DFT results

At the PET-OMat-S (machine-learned potential) level, Al2NP in R3m shows a shear modulus (VRH average) of 60.94 GPa, a Young's modulus (Voigt–Reuss–Hill average) of 154.3 GPa, a c11 of 184.2 GPa, a c12 of 52.64 GPa, a c13 of 67.71 GPa and a c33 of 265.8 GPa.

At the SevenNet-0 (machine-learned potential) level, Zn3Ga2GeO8 in Cm shows a shear modulus (VRH average) of 47.89 GPa, a Young's modulus (Voigt–Reuss–Hill average) of 130.5 GPa, a highest Γ-point phonon frequency of the simulation cell of 673.4 cm-1, a VRH Poisson's ratio of 0.363, a longitudinal sound velocity v_l (polycrystalline) of 6.246 km s⁻¹ and a polycrystalline transverse sound velocity of 2.898 km s⁻¹.

According to PET-OMat-S (machine-learned potential), SnSi2CGe2 in Imm2 has a shear modulus (VRH average) of 41.10 GPa and a Young's modulus (Voigt–Reuss–Hill average) of 105.4 GPa.

According to MACE-MPA-0 (machine-learned potential), Al2PAs in R3m has a shear modulus (VRH average) of 39.02 GPa, a Young's modulus (Voigt–Reuss–Hill average) of 102.4 GPa, a c11 of 152.0 GPa, a c12 of 64.47 GPa, a c13 of 55.80 GPa and a c33 of 162.3 GPa.

According to SevenNet-0 (machine-learned potential), Al3P2As in Imm2 has a shear modulus (VRH average) of 35.30 GPa and a Young's modulus (Voigt–Reuss–Hill average) of 93.09 GPa.

According to GGA-PBEsol, GeSi3O8 in P2/m has a shear modulus (VRH average) of 185.7 GPa and a Young's modulus (Voigt–Reuss–Hill average) of 454.9 GPa.

At the SevenNet-l3i5 (machine-learned potential) level, Sn3PbSe2Te2 in I4/mmm shows a shear modulus (VRH average) of 20.72 GPa, a Young's modulus (Voigt–Reuss–Hill average) of 53.05 GPa, a highest Γ-point phonon frequency of the simulation cell of 109.8 cm-1, a VRH Poisson's ratio of 0.280, a longitudinal sound velocity v_l (polycrystalline) of 3.216 km s⁻¹ and a polycrystalline transverse sound velocity of 1.777 km s⁻¹.

According to SevenNet-l3i5+D3(BJ) (machine-learned potential), In4Al4As3PSb4 in R3m has a shear modulus (VRH average) of 20.63 GPa, a Young's modulus (Voigt–Reuss–Hill average) of 55.16 GPa, a c11 of 84.21 GPa, a c12 of 40.21 GPa, a c13 of 40.02 GPa and a c33 of 100.4 GPa.

At the MACE-MPA-0 (machine-learned potential) level, zinc cadmium tin oxide (Zn3CdSn2O8) in Pm shows a shear modulus (VRH average) of 39.75 GPa, a Young's modulus (Voigt–Reuss–Hill average) of 108.4 GPa and a highest Γ-point phonon frequency of the simulation cell of 675.8 cm-1.

According to PET-MAD-S 1.6 (machine-learned potential), tantalum niobium nitride (Ta2Nb3N5) in Amm2 has a shear modulus (VRH average) of 211.0 GPa and a Young's modulus (Voigt–Reuss–Hill average) of 501.5 GPa.

According to PET-OMat-S (machine-learned potential), cobalt nickel silicide (Co3NiSi8) in Pm-3m has a shear modulus (VRH average) of 59.77 GPa, a Young's modulus (Voigt–Reuss–Hill average) of 159.5 GPa and an energy relative to the composition-weighted average of NiSi2 and CoSi2 in their Fm-3m forms of -24.18 meV per atom.

According to GGA-PBEsol, MoSiO4 in Cmmm has a shear modulus (VRH average) of 162.9 GPa, a Young's modulus (Voigt–Reuss–Hill average) of 412.7 GPa and a VRH Poisson's ratio of 0.266.

At the LDA level, indium gallium aluminum arsenide (InGaAlAs3) in P3m1 shows a shear modulus (VRH average) of 36.98 GPa, a Young's modulus (Voigt–Reuss–Hill average) of 94.32 GPa, a c11 of 124.8 GPa, a c12 of 44.51 GPa and a c13 of 38.35 GPa.

At the PET-MAD-S 1.6 (machine-learned potential) level, TiTaGe2Si2 in C2 shows a shear modulus (VRH average) of 109.1 GPa, a Young's modulus (Voigt–Reuss–Hill average) of 261.2 GPa, a VRH Poisson's ratio of 0.197, a longitudinal sound velocity v_l (polycrystalline) of 6.026 km s⁻¹, a polycrystalline transverse sound velocity of 3.702 km s⁻¹ and an elastic-constant Debye temperature T_D of 493.7 K.

According to PET-OMAD-S (machine-learned potential), lithium copper silver sulfide (Li4CuAg3S4) in I-42m has a shear modulus (VRH average) of 21.22 GPa, a Young's modulus (Voigt–Reuss–Hill average) of 57.20 GPa, a highest Γ-point phonon frequency of the simulation cell of 388.0 cm-1 and an energy relative to the composition-weighted average of LiCuS and LiAgS in their P42/mmc forms of 0.930 meV per atom.

According to SevenNet-0+D3(BJ) (machine-learned potential), BiSbBr6 in C2 has a shear modulus (VRH average) of 4.69 GPa, a Young's modulus (Voigt–Reuss–Hill average) of 12.19 GPa, a highest Γ-point phonon frequency of the simulation cell of 153.2 cm-1, an energy relative to the composition-weighted average of BiBr3 and SbBr3 in their C2/m forms of 0.136 meV per atom and a VRH Poisson's ratio of 0.301.

According to MACE-MPA-0+D3(BJ) (machine-learned potential), MoSeTe in R3m has a shear modulus (VRH average) of 26.90 GPa, a Young's modulus (Voigt–Reuss–Hill average) of 69.03 GPa, a c11 of 133.2 GPa, a c12 of 33.61 GPa, a c13 of 27.88 GPa and a c33 of 63.66 GPa.

According to MACE-MPA-0 (machine-learned potential), Sc3Hf2ZrFeTe2 in Amm2 has a shear modulus (VRH average) of 37.47 GPa, a Young's modulus (Voigt–Reuss–Hill average) of 97.22 GPa, a highest Γ-point phonon frequency of the simulation cell of 199.1 cm-1, an energy relative to the composition-weighted average of Sc3Zr3FeTe2 and Sc3Hf3FeTe2 in their Amm2 forms of -20.15 meV per atom, a VRH Poisson's ratio of 0.297 and a longitudinal sound velocity v_l (polycrystalline) of 4.109 km s⁻¹.

At the PET-MAD-S 1.6 (machine-learned potential) level, In3Ga2P3As2 in Cm shows a shear modulus (VRH average) of 35.31 GPa and a Young's modulus (Voigt–Reuss–Hill average) of 89.56 GPa.

According to MACE-MPA-0 (machine-learned potential), Ba2CaPbGe4O12 in I4/mmm has a shear modulus (VRH average) of 94.43 GPa, a Young's modulus (Voigt–Reuss–Hill average) of 236.2 GPa, a highest Γ-point phonon frequency of the simulation cell of 690.6 cm-1 and an energy relative to the composition-weighted average of BaCaGe2O6 and BaPbGe2O6 in their P4/mmm forms of 2.786 meV per atom.

At the SevenNet-0 (machine-learned potential) level, KMg3ZnAsO3 in Amm2 shows a shear modulus (VRH average) of 21.51 GPa, a Young's modulus (Voigt–Reuss–Hill average) of 56.78 GPa and a highest Γ-point phonon frequency of the simulation cell of 582.4 cm-1.

At the EAM (force field) level, the Fe-Ni compound Fe4Ni in I4/m shows a shear modulus (VRH average) of 84.89 GPa, a Young's modulus (Voigt–Reuss–Hill average) of 224.7 GPa, a c11 of 310.9 GPa, a c12 of 109.2 GPa, a c13 of 201.5 GPa and a c33 of 289.6 GPa.

At the MACE-MPA-0 (machine-learned potential) level, cobalt indium antimonide (Co2InSb) in C2/m shows a shear modulus (VRH average) of 52.65 GPa and a Young's modulus (Voigt–Reuss–Hill average) of 135.4 GPa.

At the LDA level, chalcopyrite AgGaTe2 shows a shear modulus (VRH average) of 18.86 GPa, a Young's modulus (Voigt–Reuss–Hill average) of 51.03 GPa, a c11 of 75.42 GPa, a c12 of 51.13 GPa, a c13 of 49.73 GPa and a c33 of 69.64 GPa.